hexagonal lanthanum(III) chloride by DFT (r2SCAN) -> mass per unit volume 3.77 g/cm^3, energy relative to competing phases -450 meV/atom, E$_{coh}$ 4.75 eV/atom; vs observed: density = 3842 kg/m³ (298 K), cohesive energy = 4.84 eV per atom (heats of formation)
SnCs$_{2}$O$_{2}$ [P$\bar{1}$] by r2SCAN+rVV10 -> mass per unit volume 5.06 g/cm^3, E$_{coh}$ 3.72 eV/atom